Calculated properties

Compound  System  Theory  Remark  Result
aqueous cleavage of the Si-C bond of Si(OH)-CH2 at a corner of the cage Si4(CH2)6, whose other corners bear H (a cluster model of SiC) by water  3 further explicit waters, in pure water, a second alternative to the lowest path found, direct path with no adduct  LC-ωPBE-D3(BJ)/SMD//B3LYP-D4  this method missed its lab check  Gibbs free energy barrier at 25 °C (largest rise from the reactants or any preceding minimum) 208.9 kJ/mol
HF-assisted Si(OH)3-NHSiH3 + H2O reaction (aqueous Si–N cleavage, silicon nitride cluster model)  3 extra explicit H2O, [etchant] = 1 M, associative pathway  PBE0-D3(BJ)/SMD//B3LYP-D4  this method missed its lab check; another of the molecules may react from a side branch more easily; ωB97M-V's Si-N barriers are far below those from measured etch rates  Gibbs free energy barrier at 25 °C (largest rise from the reactants or any preceding minimum) 51.9 kJ/mol; log10 of the per-bond transition state theory rate in s⁻¹ at 25 °C in 1 M etchant 3.7
NH3-aided breaking of the Si-Si bond by H2O under aqueous conditions in silicon modeled as the cluster SiH2F-SiH3  3 extra explicit H2O, [etchant] = 1 M, associative pathway  LC-ωPBE-D3(BJ)/SMD//B3LYP-D4  this method missed its lab check  Gibbs free energy barrier at 25 °C (largest rise from the reactants or any preceding minimum) 52.7 kJ/mol; log10 of the per-bond transition state theory rate in s⁻¹ at 25 °C in 1 M etchant 3.6
two-HF pathway for Si–N cleavage of the silicon nitride model cluster Si(NHSiH3)F2-NHSiH3 in water  microsolvated by 3 additional H2O, c(preassociated etchant) = 1 mol/L, competing associative path, not the lowest path found  LC-ωPBE-D3(BJ)/SMD//B3LYP-D4  this method missed its lab check; rough, as a constrained structure stands in for a saddle; ωB97M-V's Si-N barriers are far below those from measured etch rates  Gibbs free energy barrier at 25 °C (largest rise from the reactants or any preceding minimum) 51.7 kJ/mol